BEEF-vdW on rescaled rev-vdW-DF2 geometries predicts that a substitutional H impurity at a lattice site 4.1 Å beneath the (111) surface of Cu (H sits at the side of the vacancy, whose formation is included) (remark: the same calculation in rev-vdW-DF2 missed its lab check on pure metals) has a substitution energy (H taken from gaseous ½ H2, Cu returned to solid Cu) of 1.37 eV. transition-state theory on ωB97M-V//r²SCAN+rVV10 predicts that MoO2Br2 adsorbed on amorphous Al2O3 with 7.2 OH/nm² (1.11 nm² of surface per supercell) (remark: not checked against measurements; includes a surface proton's move; one patch of a glass that a learned potential made; the slab has a lower form) has an Arrhenius activation energy of molecular desorption at 250 °C of 1.66 eV, a base-10 logarithm of the rate constant for desorption of the intact molecule in s⁻¹ at 150 °C of -1.4, a base-10 logarithm of the rate constant for desorption of the intact molecule in s⁻¹ at 250 °C of 2.4, a base-10 logarithm of the rate constant for desorption of the intact molecule in s⁻¹ at 350 °C of 4.9 and a base-10 logarithm of the rate constant for desorption of the intact molecule in s⁻¹ at 450 °C of 6.7. rev-vdW-DF2 predicts that the band of the symmetric C-H stretch of CH3 bonded to N (2 modes per cell) at the reacting site after the step O-H* + O-Hf(C5H5)(NMe2)2* → (O)2Hf(C5H5)(NMe2)* + HNMe2 (earlier: HfCp(NMe2)3 binds at O-H and loses NMe2 as HNMe2) on amorphous SiO2 with 4.1 OH/nm² (computational cell 1.5 nm² in area) (remark: such values missed their lab check in r2SCAN+rVV10; one small patch, and a learned potential made the glass; the product may have lower forms) has an intensity-weighted ⟨ν̃_harm⟩ of 2873 cm^-1. PBE0-D3(BJ) gives the gas-phase reaction Ta(NEtMe)5 → TaH(NEtMe)4 + MeN=CHMe (remark: not checked against measurements) an enthalpy of activation at 298 K (one step) of 159.8 kJ mol⁻¹ and a ΔS‡ (298 K, 1 bar), one step of -12 J/(mol K). ωB97M-V//ωB97X-D3(BJ) gives the Cl⁻ + SiI dissociation channel of isolated SiClI⁻ (remark: not checked against measurements) a dissociation energy at 0 K of 2.24 eV. DFT-HSE06 predicts that the Sn_Si–V_Si complex in Si (total spin moment of 1 μB in the +1 charge state and 2 μB in the 0 charge state) (remark: it has rearranged away from the named sites; the spin is unsure; such energies were too low in their lab check) has a classical (Franck-Condon) emission energy for radiative electron capture at charge +1 of 0.90 eV, a vertical defect-to-conduction-band transition energy, initial charge 0 of 0.97 eV, an Eem^vert (h⁺ capture, initial q = 0) of 0.17 eV and a vertical optical ionization energy, hole to the valence band, initial charge state +1 of 0.24 eV. optB86b-vdW on r²SCAN geometries predicts that migration of the Si interstitial in trigonal Nb2N (space group #162) (remark: not checked against measurements; a lower, disordered structure isn't counted) has a migration energy in the (001) plane of 2.11 eV, an activation energy for migration in three dimensions of 2.90 eV, a formation energy of the highest transition state for Si migration, referenced to bulk Si of 5.35 eV, a ΔE (true interstitial − most stable form, on a host atom's site) of 0.42 eV and a direct interstitial hopping barrier (no intermediate substitutional configuration) of 1.70 eV. LAK on r²SCAN geometries predicts that a Zn atom (bonded to 4 O at 1.88 to 2.17 Å) in low-density amorphous InGaZnO4 (5.24 g/cm³) (defect-free, melt-quenched sample 7) (remark: such values missed their lab check; a learned potential made the glass) has a ⁶⁷Zn quadrupole coupling constant (C_Q) of -24.5 MHz. DFT-r2SCAN predicts that an O atom (bonded to 2 In and 1 Ga; 3.12 Å from the defect) at an O vacancy holding one H (charge -1; as H on metal; the missing O was bonded to 1 In and 2 Ga; nearest metals Ga at 1.8 Å, Ga at 1.8 Å, In at 2.1 Å, Ga at 3.6 Å and Ga at 3.6 Å) in a-InGaZnO (In:Ga:Zn = 2:3:1) (remark: such values missed their lab check; a learned potential made the glass; it may ionize in a larger cell; metals trap two of the electrons, and in HSE06 such forms are almost never as stable as charge +1) has a C_Q(¹⁷O) of 5.64 MHz and an asymmetry parameter η of the electric field gradient tensor of 0.21. CCSD(T)//PBE0-D3(BJ) predicts that the gas-phase reaction Mo(CH2CHCH2)4 → Mo(CH2CHCH2)2 + CH2CHCH2CH2CHCH2 (remark: not checked against measurements; a ground state's spin is unsure) has a molar reaction enthalpy at 298 K of 252.6 kJ mol⁻¹. RPBE//rev-vdW-DF2 gives SiH3I* → SiH3* + I* on the Si-terminated CoSi2(111) surface (remark: the reactant is unbound in this method, so this means little) an ETS − EIS, with the adsorbed reactant as initial state of 0.74 eV. ωB97M-V//ωB97X-D3(BJ) predicts that gaseous AlCl2(OH) (name: dichloro(hydroxo)aluminium) has a Cl 3p character of the orbital vacated on vertical ionization of 92 %, an O 2p character of the orbital vacated on vertical ionization of 7 % and a root-mean-square radius of the orbital emptied on vertical ionisation of 2.1 Å. RPBE predicts that the asymmetric 27.8° grain boundary (2 -8 7)/(-10 4 1) (Σ13) in fluorite AuAl2 (remark: not checked against measurements; may depend on the cell's size) has an excess energy of the grain boundary per unit area of 0.78 J m⁻². PBE0-D3(BJ) predicts that the gas-phase reaction ReO3(OiPr) → ReO3(OH) + propene (remark: not checked against measurements) has an enthalpy change of the reaction at 298 K of 92.1 kJ mol⁻¹ and an entropy change of the reaction at 298 K and 1 bar of 179 J/(mol K). r²SCAN+rVV10 gives a metal-ferroelectric-metal stack of (001)-oriented P4mm PbTiO3 and Pt(001) electrodes at zero bias (17 cation planes thick, ending in PbO, fcc Pt strained to fit the film, abrupt single-domain model, with Sr in place of all the outermost cations at its top interface, polarized away from the top interface) (remark: not checked against measurements) a zero-field P⊥ of the film-center structure of 83.6 μC/cm², an electric displacement field (D) at the film midplane of 82.2 μC/cm², an out-of-plane strain at the film center relative to bulk with the same in-plane lattice parameters of -0.9 % and an average out-of-plane polar off-centering of cations relative to anions in the bulk of 0.41 Å. r²SCAN ΔSCF gives an O atom (of a hydroxyl; neighbours Zn at 2.03 Å (which has 4 O), Zn at 2.07 Å (4 O), In at 2.27 Å (6 O); H at 0.988 Å; 0.99 Å from the defect) at interstitial H (charge +1; as a hydroxyl; nearest metals Zn at 2.2 Å, Zn at 2.5 Å, Zn at 2.5 Å, In at 2.7 Å and Zn at 3.1 Å) in a-InGaZnO (In:Ga:Zn = 1:1:2) (remark: a learned potential made the glass; without the cell's charged background, about 0.2 eV higher per unit of positive charge) an O 1s core-level binding energy shift relative to the O average in the defect-free film of 1.64 eV.